First-principles data

compound  space group  case  method  remark  result
wolframite-type NbScO$_4$  P2/c  zirconium substitutional on scandium  r2SCAN with HSE06 band edges  further charges may be stable  (0/+) defect level below the bottom of the conduction band 0.62 eV
ZnSb(010)/BaZrN$_2$(001) interface  -  -  r2SCAN+rVV10 with HSE06 band edges  -  valence-band edge of ZnSb above that of BaZrN$_2$ -0.12 eV; conduction-band edge of ZnSb above that of BaZrN$_2$ -1.53 eV
AuPt$_2$Sr$_2$  Immm  recoil-free γ-ray resonance absorption by gold-197  DFT-r2SCAN  -  quadrupole splitting (QS) at the Au site 3.73 mm/s; principal component of the electric field gradient at the gold site 31.9 ×10²¹ V/m²; EFG asymmetry (Au) 0.81
LaMn3Si2  C2/m  -  DFT-r2SCAN  With all its spins parallel, the crystal lies 130 meV per spin above this order in r2SCAN, which is far more than in the model. So its spins don't follow the model, and none of these values can be relied on  Curie–Weiss temperature 114 K
SnAlAgTe$_4$  I-4  -  r2SCAN+rVV10  -  √⟨u²⟩ per Cartesian component for Ag at 298 K 0.158 angstrom; √⟨u²⟩ per Cartesian component for Al at 298 K 0.130 angstrom; √⟨u²⟩ per Cartesian component for Sn at 298 K 0.119 angstrom; √⟨u²⟩ per Cartesian component for Te at 298 K 0.127 angstrom
IrNi$_3$Ge$_2$  Pmc2$_1$  -  DFT-r2SCAN  -  principal component of the electric field gradient at the iridium site -5.90 ×10²¹ V/m²; EFG asymmetry (Ir) 0.30; absolute value of the nuclear quadrupole coupling constant of iridium 116 MHz; highest NQR transition frequency for Ir 59.1 MHz
C$_4$H$_{14}$F$_5$N$_2$Sc  Ibam  conduction electrons  HSE06 + spin-orbit coupling  -  Seebeck coefficient α for a doping density of 1e+18/cm³ at 900 K -851 μV/K; Seebeck coefficient α for a doping density of 1e+19/cm³ at 900 K -653 μV/K; Seebeck coefficient α for a doping density of 1e+20/cm³ at 900 K -454 μV/K; Seebeck coefficient α for a doping density of 1e+21/cm³ at 900 K -253 μV/K
AgPt$_2$Y$_3$  Cmmm  -  DFT-r2SCAN  -  principal component of the electric field gradient at the platinum site -4.28 ×10²¹ V/m²; EFG asymmetry (Pt) 0.55